First-principles data

* Ta2Ru (I4/mmm), (103) surface: PBEsol surface energy 2.6 J/m2
* NaCaMnO4 (Pnma, #62): r2SCAN+U volume 14 Å³/atom
* perovskite CaNbO3, (012)-oriented surface: r2SCAN (remark: perhaps lowered by a distortion) surface energy 1.3 J/m2
* Cu2CdGeTe3S (Cm, #8): r2SCAN lattice thermal conductivity along a at 300 K by the Boltzmann equation in r2SCAN 4.21 W/(m K), lattice thermal conductivity along b at 300 K by the Boltzmann equation in r2SCAN 3.91 W/(m K), lattice thermal conductivity along c at 300 K by the Boltzmann equation in r2SCAN 3.76 W/(m K), free path beyond which half of the heat is carried at 300 K by the Boltzmann equation in r2SCAN 112.7 nm, mean lattice thermal conductivity with one isotope of each element at 300 K by the Boltzmann equation in r2SCAN 3.88 W/(m K), share of the heat-carrying phonons' scattering that is by four-phonon collisions at 300 K by the Boltzmann equation in r2SCAN 13.2 %
* Zn2OS (I-42d, #122), (101)-oriented surface: r2SCAN surface energy 0.9 J/m2
* LiCd2InTe4 (I-42m, #121): strained cells' levels (r2SCAN, without spin-orbit coupling) electrons' deformation potential 3.9 eV
* TiW3P4 (P-6m2), (40-41) surface: r2SCAN surface energy 2.3 J/m2
* LaPtAu2 (C2/c, #15): r2SCAN formation energy -0.9 eV/atom
* brannerite-type MnV2O6 (C2/m): Boltzmann equation in r2SCAN+U (remark: without scattering by spins) ratio of the best direction's lattice thermal conductivity to the worst's at 300 K by the Boltzmann equation in r2SCAN+U 2.53, lattice thermal conductivity in its worst direction at 300 K by the Boltzmann equation in r2SCAN+U 2.50 W/(m K), mean lattice thermal conductivity in r2SCAN+U at 300 K 4.10 W/(m K)
* Ga4SiSb2Te (I-42m, #121): Boltzmann equation in r2SCAN+rVV10 share of the lattice thermal conductivity that is tunnelling between modes at 300 K by the Boltzmann equation in r2SCAN 0.74 %, ratio of the best direction's lattice thermal conductivity to the worst's at 300 K by the Boltzmann equation in r2SCAN 1.14, lattice thermal conductivity in its worst direction at 300 K by the Boltzmann equation in r2SCAN 11.92 W/(m K), mean width of the phonons, as a share of their frequency, at 300 K by the Boltzmann equation in r2SCAN 0.64 %, mean lattice thermal conductivity at 300 K by the Boltzmann equation in r2SCAN 13.05 W/(m K)
* Sr3Ga3Al (C2/m, #12): r2SCAN London penetration depth without defects in r2SCAN, with any correction for spin-orbit coupling 116 nm, coherence length without defects in r2SCAN, with any correction for spin-orbit coupling 605 nm, product of λ and the phonons' mean square energy in r2SCAN, with any correction for spin-orbit coupling 87 meV², logarithmic mean energy of the phonons that couple in r2SCAN, with any correction for spin-orbit coupling 10.7 meV
* TlWSbO6 (Ima2, #46): r2SCAN lattice thermal conductivity along a at 300 K by the Boltzmann equation in r2SCAN 2.02 W/(m K), lattice thermal conductivity along b at 300 K by the Boltzmann equation in r2SCAN 1.66 W/(m K), lattice thermal conductivity along c at 300 K by the Boltzmann equation in r2SCAN 1.41 W/(m K), free path beyond which half of the heat is carried at 300 K by the Boltzmann equation in r2SCAN 2.8 nm, mean lattice thermal conductivity with one isotope of each element at 300 K by the Boltzmann equation in r2SCAN 1.70 W/(m K), share of the heat-carrying phonons' scattering that is by four-phonon collisions at 300 K by the Boltzmann equation in r2SCAN 11.7 %
* Tl2SrO4 (Pnma, #62): the Wannier-Mott model (on r2SCAN's masses and permittivity) binding energy of the exciton by the Wannier-Mott model 0.063 eV, radius of the exciton by the Wannier-Mott model 19.4 Å
* DyAgTe2 (P-421m): r2SCAN (remark: 4f moments left out) magnetic moment 0.0 μB/atom
* NiIr3Si2 (P-4m2), (101) surface, no spin: r2SCAN surface energy 2.1 J/m2
* SrHgSn (P63mc): r2SCAN, for the best-conducting or the mean polarisation (remark: above a zero of ε1 at 0.34 eV that is too damped to count) energy of the lowest plasmon for the best-conducting or the mean polarisation 10.51 eV
* Sr6ZrO8 (Fm-3m): HSE06 computed least direct gap 5.32 eV, computed band gap with spin-orbit coupling 5.29 eV
* Ir3S8 (R-3, #148): PBEsol with the coupling to phonons Sommerfeld coefficient γ 11.86 mJ/(mol K²)
* In8SbAs7 (F-43m, #216): r2SCAN density 5.54 g/cm³, energy above competing phases 13 meV/atom, cohesive energy 2.97 eV/atom
* Dy6Fe2In (Immm, #71): r2SCAN (remark: 4f moments left out; the magnetic order is undecided) largest atomic moment 2.39 μB, magnetisation 0.11 T, size of the spin polarisation at Fermi level 24 %, lead of parallel spins over the best other order 1 meV per magnetic atom
* Nd3MnBi5 (P6_3/mcm, #193): r2SCAN+rVV10 shear modulus 18 GPa, Young's modulus 50 GPa
* LaRhGa4 (Cmcm, #63), (130)-oriented surface: r2SCAN surface energy 1.1 J/m2
* TaNi4Al3 (Im-3m, #229): r2SCAN mean linear thermal expansion at 300 K in the full quasi-harmonic approximation by r2SCAN 12.6 10⁻⁶/K, share of the positive part of the expansion at 300 K that modes with a negative Grüneisen parameter cancel, by r2SCAN 0.00 %
* NbO2I (Pnma, #62): Boltzmann equation in r2SCAN+D4 share of the lattice thermal conductivity that is tunnelling between modes at 300 K by the Boltzmann equation in r2SCAN 1.94 %, mean lattice thermal conductivity at 300 K by the Boltzmann equation in r2SCAN 8.18 W/(m K), mean width of the phonons, as a share of their frequency, in r2SCAN with dispersion forces at 300 K 1.6 %, lattice thermal conductivity in its worst direction at 300 K by the Boltzmann equation in r2SCAN 1.11 W/(m K), ratio of the lattice thermal conductivity in r2SCAN with dispersion forces at 300 K in the best direction to that in the worst 10.61